formula  space group  case  method  remark  result
(010)-oriented Sn4Au2Pd surface  C2/m, monoclinic  8.3 Å thick film  r2SCAN  -  mean distance to the nearest neighbour 2.693 Å; distance between the film's outermost nuclei 6.276 Å; shortest distance between two atoms 2.674 Å
CuLa4O7  C2/m, monoclinic  -  HSE06  -  energy of formation -3.02 eV/atom
Ni4V3Si4  Immm, orthorhombic  v_Ni×, 33 atoms per supercell  PBEsol  -  mean outward shift of the defect site's first shell of neighbours -0.195 Å; largest shift of a host atom 0.239 Å
Nb2Ta  I4/mmm, tetragonal  -  LDA  -  density of states within about 0.2 eV of the Fermi level 1.493 states/eV per atom; mean Fermi velocity 4.589 10⁵ m/s
VTa4HfC4  R-3m, rhombohedral  v_Ta× (site 1 of 2), vs. pure elements, 40 atoms/cell  PET-OMat-S (machine-learned potential)  -  defect formation energy 4.70 eV
(100)-oriented CuPdBaSb2 surface  P4/nmm, tetragonal  9.3 Å thick film  PBEsol  -  work function 3.83 eV
SnNb2  I4/mmm, tetragonal  V_Sn×, 27 atoms per supercell  r2SCAN  -  mean outward shift of the defect site's first shell of neighbours 0.063 Å; largest shift of a host atom 0.119 Å
SrCa3Ag8  C2  -  optPBE-vdW  doubtful: it includes the strain energy of another functional's geometry  energy of formation -0.34 eV/atom
(11-20)-oriented Cu2Ni3Ru surface  P3m1, trigonal  3.8 Å thick film  HSE06  doubtful: it includes the strain energy of another functional's geometry  surface energy 1.71 J/m2
NiSi2  Fm-3m  Cd substituting for Si, 1 in 32  PBEsol  doubtful  substitution energy 0.69 eV
Mg3Au2Zn  P4/mmm  Hg substituting for Au, 1 in 16  AM05  -  density of states within about 0.4 eV of the Fermi level 0.299 states/eV per atom
Mo2CrPtN  P4/mmm  -  r2SCAN+rVV10  -  density of states within about 0.4 eV of the Fermi level 0.728 states/eV per atom; spin polarisation near the Fermi level -0.11 %; largest spin moment on one atom 2.146 μB